DFT results

r²SCAN run on rhombohedral CdAlGe3Si3AsS (#160) finished: free path beyond which half of the heat is carried at 300 K by the Boltzmann equation in r2SCAN = 70.3 nm, share of the heat-carrying phonons' scattering that is by four-phonon collisions at 300 K by the Boltzmann equation in r2SCAN = 15.1 %, rise in the lattice thermal conductivity in r2SCAN at 300 K with one isotope of each element = 19.7 %